Computed values

Formula & System & Functional & Remark & Log10 of the lowest-barrier hop's rate per second (charge 0, O2 moves to another place, at 100 °C) & Log10 of the lowest-barrier hop's rate per second (charge 0, O2 moves to another place, at 250 °C) & Log10 of the lowest-barrier hop's rate per second (charge 0, O2 moves to another place, at 400 °C) \\
\hline
an interstitial O2 molecule in amorphous InGaZnO4 (cooled at 270 K/ps) & mean over sites beside voids & r2SCAN + transition-state theory & a learned potential made the glass; not checked against measurements; it may sooner change its charge at most sites; a lower hop is often missed; one hop doesn't show how mobile it is & -8.5 & -2.7 & 0.6 \\